First-principles data

With r2SCAN, we obtain for a neutral Ag vacancy in Ag2CuTiS4 (I-42m) (40-atom cell) a mean outward shift of the defect site's first shell of neighbours of -0.040 Å and a largest shift of a host atom of 0.146 Å.
With PBEsol, we obtain for neutral Zn on the Ta site (ZnTa) in Zn2NiIr2FeTa2 (P-4m2) (32-atom supercell) a mean outward shift of the defect site's first shell of neighbours of -0.026 Å and a largest shift of a host atom of 0.062 Å.
Calculations on a neutral missing F atom (VF) (site 2 of 5) in PtAg3F7 (Cm) (33-atom supercell) with PBEsol yield a mean outward shift of the defect site's first shell of neighbours of -0.302 Å and a largest shift of a host atom of 0.584 Å.
With r2SCAN, we obtain for neutral As on the Te site (AsTe) in YAsTe (P4/nmm) (48-atom supercell) (remark: doubtful: the result may have an error that comes from the set-up or the analysis) a mean outward shift of the defect site's first shell of neighbours of -0.069 Å.
With r2SCAN, we obtain for a neutral missing Ag atom (VAg) in AgF2H (R-3m) (32-atom supercell) a mean outward shift of the defect site's first shell of neighbours of 0.250 Å and a largest shift of a host atom of 0.320 Å.
With r2SCAN, we obtain for a neutral Ba vacancy (19-fold site) in BaCoO3 (R-3m) (30-atom cell) a mean outward shift of the defect site's first shell of neighbours of 0.001 Å and a largest shift of a host atom of 0.248 Å.
Calculations on a neutral Li vacancy in Na2Li2HfO4 (C2/m) (27-atom cell) with r2SCAN yield a mean outward shift of the defect site's first shell of neighbours of 0.119 Å and a largest shift of a host atom of 0.171 Å.
With r2SCAN, we obtain for a neutral P vacancy in RbCd4P2As (R-3m) (32-atom cell) a mean outward shift of the defect site's first shell of neighbours of -0.071 Å and a largest shift of a host atom of 0.701 Å.
Calculations on a neutral missing Au atom (VAu) (site 6 of 7) in Au14MnGe (Amm2) (32-atom supercell) with r2SCAN yield a mean outward shift of the defect site's first shell of neighbours of -0.052 Å and a largest shift of a host atom of 0.142 Å.
Calculations on a neutral missing Mg atom (VMg) in PtIrScMg (P4mm) (32-atom supercell) with r2SCAN yield a mean outward shift of the defect site's first shell of neighbours of -0.029 Å and a largest shift of a host atom of 0.127 Å.
With r2SCAN, we obtain for a neutral Mg vacancy (site 1 of 2) in Mg2PtGaO6 (R3) (40-atom cell) a mean outward shift of the defect site's first shell of neighbours of 0.090 Å and a largest shift of a host atom of 0.136 Å.
Calculations on neutral Y on the Ba site (YBa) (site 1 of 2) in YBa3Sb2O9 (P-3m1) (30-atom supercell) with r2SCAN (remark: doubtful: the cell's symmetry or starting geometry may have kept it from a lower structure) yield a mean outward shift of the defect site's first shell of neighbours of -0.139 Å and a largest shift of a host atom of 0.283 Å.
With r2SCAN+D3(BJ), we obtain for a neutral missing I atom (VI) (site 1 of 3) in PbCa2I6 (R-3m) (36-atom supercell) a mean outward shift of the defect site's first shell of neighbours of -0.075 Å and a largest shift of a host atom of 0.086 Å.
Calculations on neutral Zn on the Cu site (ZnCu) (4-fold site) in ZnCu5O8 (F-43m) (28-atom supercell) with r2SCAN yield a mean outward shift of the defect site's first shell of neighbours of 0.019 Å and a largest shift of a host atom of 0.019 Å.
Calculations on a neutral La vacancy in CsCl-type LaTl (Pm-3m) (32-atom cell) with r2SCAN yield a mean outward shift of the defect site's first shell of neighbours of -0.014 Å and a largest shift of a host atom of 0.184 Å.
With r2SCAN, we obtain for a neutral missing Sn atom (VSn) in Sn2CdBeAs4 (I-42m) (32-atom supercell) a mean outward shift of the defect site's first shell of neighbours of -0.198 Å and a largest shift of a host atom of 0.205 Å.
Calculations on a neutral Ti vacancy (site 1 of 2) in Ti4GaC2S (P-6m2) (32-atom cell) with r2SCAN yield a mean outward shift of the defect site's first shell of neighbours of 0.095 Å and a largest shift of a host atom of 0.095 Å.
Calculations on a neutral missing Sn atom (VSn) (5-fold site) in Sn3AlIr4La2 (P-4m2) (30-atom supercell) with r2SCAN yield a mean outward shift of the defect site's first shell of neighbours of -0.282 Å and a largest shift of a host atom of 0.366 Å.
With PBEsol, we obtain for a neutral missing Eu atom (VEu) in PbCl2-type EuCl2 (24-atom supercell) a mean outward shift of the defect site's first shell of neighbours of 0.137 Å and a largest shift of a host atom of 0.316 Å.
With r2SCAN, we obtain for a neutral missing Ni atom (VNi) in Cu7Ni (P2/m) (32-atom supercell) a mean outward shift of the defect site's first shell of neighbours of -0.017 Å and a largest shift of a host atom of 0.029 Å.
Calculations on a neutral missing Te atom (VTe) in TeO3 (P6322) (48-atom supercell) with r2SCAN yield a mean outward shift of the defect site's first shell of neighbours of 0.049 Å and a largest shift of a host atom of 0.078 Å.
With r2SCAN, we obtain for neutral Ga on the Ge site (GaGe) in Ga3FeLa3Ge2 (P31m) (27-atom supercell) a mean outward shift of the defect site's first shell of neighbours of -0.021 Å and a largest shift of a host atom of 0.118 Å.
Calculations on a neutral Zn-on-Cd antisite (site 3 of 6) in Cd6Zn2SSe7 (P3m1) (48-atom cell) with HSE06 yield a mean outward shift of the defect site's first shell of neighbours of -0.150 Å and a largest shift of a host atom of 0.181 Å.
Calculations on neutral Li on the Al site (LiAl) in AlPtLi2 (F-43m) (64-atom supercell) with r2SCAN yield a mean outward shift of the defect site's first shell of neighbours of 0.015 Å and a largest shift of a host atom of 0.136 Å.
Calculations on a neutral C vacancy (site 3 of 4) in TaNbC2 (P2/m) (24-atom cell) with r2SCAN yield a mean outward shift of the defect site's first shell of neighbours of 0.055 Å and a largest shift of a host atom of 0.072 Å.
With r2SCAN, we obtain for neutral Al on the Ru site (AlRu) (next to 8 Al, 1 Ni and 5 Ru) in Al2NiRu2 (I4mm) (25-atom supercell) a mean outward shift of the defect site's first shell of neighbours of 0.034 Å and a largest shift of a host atom of 0.166 Å.
With r2SCAN, we obtain for neutral In on the Al site (InAl) (next to 6 In and 3 La) in AlInLa (P31m) (27-atom supercell) a mean outward shift of the defect site's first shell of neighbours of 0.064 Å and a largest shift of a host atom of 0.081 Å.
Calculations on a neutral missing Cl atom (VCl) (site 1 of 3) in TiCl3 (C2/c) (32-atom supercell) with r2SCAN+D3(BJ) yield a mean outward shift of the defect site's first shell of neighbours of 0.198 Å and a largest shift of a host atom of 0.252 Å.
With r2SCAN, we obtain for a neutral Zn vacancy (12-fold site) in Mg2Ir3Zn3 (Amm2) (24-atom cell) a mean outward shift of the defect site's first shell of neighbours of -0.025 Å and a largest shift of a host atom of 0.210 Å.
Calculations on neutral S on the As site (SAs) in Sn4AsSeS2 (P2/m) (32-atom supercell) with r2SCAN yield a mean outward shift of the defect site's first shell of neighbours of 0.038 Å and a largest shift of a host atom of 0.167 Å.
Calculations on neutral In on the Mg site (InMg) (site 3 of 3) in InMg5 (Cmmm) (36-atom supercell) with r2SCAN yield a mean outward shift of the defect site's first shell of neighbours of -0.007 Å and a largest shift of a host atom of 0.056 Å.
Calculations on a neutral Al vacancy (site 5 of 6) in Ir3RhAl6 (P3m1) (30-atom cell) with r2SCAN yield a mean outward shift of the defect site's first shell of neighbours of -0.047 Å and a largest shift of a host atom of 0.055 Å.